DFT results

## Sr2ZnSb2 [P-6m2]
r²SCAN+rVV10 results
ΔEf: -0.9 eV/atom

## SnSrN2 [R-3m, no. 166]
r2SCAN results
ΔEf: -0.4 eV/atom